Computed values

[r²SCAN] YPd2Ge (Pnma), (010) slab, outermost layer YGe, subsurface Pd and, on the other side, outermost layer Pd, subsurface Pd: average surface energy = 1.53 J/m2, average tensile surface stress (τ11 + τ22)/2 = 1.0 N/m
[r²SCAN] ferroelectric orthorhombic HfO2, substitutional indium on the hafnium site: metastable ε(-1/-2) − Ev = 5.18 eV
[r²SCAN+rVV10] AgNTe2 (Cmmm), (110) surface, ending in half a plane of Te over Ag, pattern: 2 of 2 that end so: Δz of surface Te (positive away from the slab center) = -0.12 Å
[r²SCAN] Al8SbAs7 (F-43m), neutral aluminum vacancy, Wyckoff 16e, x = 0.13, y = 0.13, z = 0.13, aluminum-rich growth conditions: formation energy without structural relaxation = 4.29 eV
[r²SCAN+rVV10] Sr3ScSb3 (P21/c), (010) slab, outermost layer Sb, subsurface Sr, a half-occupied layer of Sr, a half-occupied layer of Sr and ScSb2, from the bulk band edges: E_vac − E_CBM = 2.65 eV
[r²SCAN+rVV10] chalcopyrite AgAlTe2, (102) slab, outermost layer Te, subsurface Ag2Al2Te2, from the bulk band edges: ionization energy = 5.40 eV
[DD-RSH-CAM] AgHg2AlTe4 (I-42m), substitutional lanthanum on the mercury site: ε(+1/0) − Ev = 1.21 eV, Ec − ε(+1/0) = 0.00 eV
[r²SCAN with HSE06 band edges] antiperovskite Na3OCl, antisite oxygen on the chlorine sublattice: no. of unpaired electrons for defect charge 0 = 1, no. of unpaired electrons for defect charge -1 = 0.00